Q: What does HSE06+D3 give for C₅H₉NO₆S (space group P1̄) (remark: doubtful)?
A: The electron effective mass is 4.00 m0.